{"formula": "Ni3N4", "sg": "Fd-3m, cubic", "xc": "DFT-PBEsol", "lowest zone-center optical phonon frequency (negative if imaginary) [cm^-1]": 209.5}
{"formula": "Ni2AuSn", "sg": "F-43m, cubic", "xc": "WC", "lowest zone-center optical phonon frequency (negative if imaginary) [cm^-1]": 137.3}